First-principles data

Within PBEsol ΔSCF on r2SCAN+rVV10 geometries, an S atom (in SH; bonded to H, and to In of the surface) of the adsorbed product of the step H2S → SH* + H* (H2S dissociates at a bond to H) on bare InAs(110) (coverage 0.64 per nm²) (remark: not checked against measurements; the product may have lower forms) is found to have a ΔEB(S 2p3/2) relative to S bound to 2 H in H2S(g) of -4.13 eV.
An S atom (bonded to H and C, and to Ti of the surface) of intact adsorbed EtSH on bare anatase TiO2(101) (coverage 0.86 per nm²) was studied in PBEsol ΔSCF on r2SCAN+rVV10 geometries (remark: not checked against measurements), where its S 2p3/2 core-level shift (CLS) referenced to S bonded to H and C in gas-phase C2H5SH equals -0.29 eV.
An S atom (in C4H9S; bonded to C, and to Zr of the surface; accepting an H bond from O) of reacted BuSH (split into C4H9S (on Zr) and H (on O)) on bare monoclinic ZrO2(-111) (coverage 0.75 per nm²) was studied in r2SCAN ΔSCF on r2SCAN+rVV10 geometries (remark: not checked against measurements; other products may be lower), where its core-level S 2p3/2 binding-energy shift (relative to S bonded to H and C in gaseous BuSH) equals -2.68 eV, its initial-state part of the S 2p3/2 shift (relative to S bonded to H and C in gaseous BuSH) equals -0.45 eV and its final-state (screening) part of the S 2p3/2 shift (relative to S bonded to H and C in gaseous BuSH) equals -2.23 eV.